Computed values

Calculations on *Ru(CH2CHCHCH2) + *O → *Ru(CH2CHCCH2) + *OH on Ru(10-15) with optB88-vdW//rev-vdW-DF2 (remark: this method puts whole depositions too far uphill) yield a reaction energy for separately adsorbed reactants and products of 0.57 eV.
Calculations on BC on Si-terminated MnP-type RhSi(011), axes b < a < c with RPBE//rev-vdW-DF2 (remark: the same calculation in rev-vdW-DF2 missed its lab check) yield a ΔEf (vs. BH3(g), CH4(g), H2(g)) of 2.40 eV.
With PBEsol ΔSCF on r²SCAN+rVV10 geometries, we obtain for an F atom (bonded to Nb) of intact adsorbed NbF5 on (101) face of alpha-cristobalite SiO2 carrying 4.9 hydroxyls per square nanometre as single silanols (θ = 0.61 nm⁻²) (remark: its lab check passed, but had no case like this) a F 1s core-electron binding energy (CEBE) from the adsorbate-free substrate's vacuum level on a scale anchored to one measured line of 692.15 eV.
Calculations on a Ga atom (bonded to 4 O; 3.01 Å from the defect) at an O vacancy holding one H (charge +1; as H on metal; the missing O was bonded to 2 In and 1 Ga; nearest metals Ga at 1.9 Å, In at 2.2 Å, In at 2.4 Å, Ga at 3.0 Å and Ga at 3.4 Å) in amorphous In-Ga-O with In:Ga = 1:2 with LAK on r²SCAN geometries (remark: such values missed their lab check; a learned potential made the glass) yield a ⁷¹Ga C_Q of -11.9 MHz.